Simulation summary

Within HSE, NbLi$_{2}$NaO$_{4}$ (P3$_{1}$21, No. 152) is found to have a mean atomic volume of 12.6 Å³/atom.

Na3Ni4Se8 (R-3m) was studied in r2SCAN+rVV10, where its Se p contribution to the DOS at the Fermi level equals 67 %.